Simulation summary

| Formula | Symmetry | System | Functional | Remark | Result |
|---|---|---|---|---|---|
| Bi2S4Sr | R-3m, no. 166 | - | r2SCAN+rVV10+SOC | - | orientationally averaged effective hole mass (harmonic average) 0.595 m_0 |
| SrN2 | I4/mmm | - | DFT-LDA | - | electronic density of states near the Fermi level (within about 0.2 eV) 0.475 states/eV per atom; Fermi-surface average of vF 5.482 10⁵ m/s |
| NbZr2 | Cmcm, no. 63 | - | DFT-LDA | - | electronic density of states near the Fermi level (within about 0.4 eV) 1.441 states/eV per atom |
| Ni4SiAs3 | P-6m2 | - | DFT-LDA | - | calculated Eg 0.00 eV |
| GeSc2Se | R-3m, no. 166 | under +1.12% shear between [0001] and [1-100] | OFR2 | - | electronic density of states near the Fermi level (within about 0.2 eV) 0.183 states/eV per atom; Fermi-surface average of vF 5.429 10⁵ m/s; ΔE vs. the undeformed cell 0.476 meV atom⁻¹; σ_shear 0.747 GPa |
| Hf3Ir6Mg2Mn | Immm, no. 71 | - | BEEF-vdW | - | E_form -0.78 eV atom⁻¹ |
| Mo7W | I4/mmm, no. 139 | - | WC | - | electronic density of states near the Fermi level (within about 0.2 eV) 0.604 states/eV per atom |
| CaFe2Si2 | I4/mmm | - | TPSS | - | calculated Eg 0.00 eV |
| BCu2InS4 | I-4, no. 82 | - | DFT (r2SCAN) | - | atomic volume 17.5 Å³/atom |
| Cd2MgO4Zn | Amm2, no. 38 | - | DFT (r2SCAN) | - | a-axis lattice constant 3.365 angstrom; b-axis lattice constant 6.718 angstrom; unit-cell parameter c 9.821 angstrom; density 5.662 g/cm³; mean distance to the closest neighbouring atom 2.033 angstrom |
| As4GeMg2Si | I-4, no. 82 | - | DFT (r2SCAN) | - | atomic volume 24.0 Å³/atom |
| RbRhO2 | R-3m | - | DFT-LDA | doubtful | conduction-band effective mass 0.97 m_0 |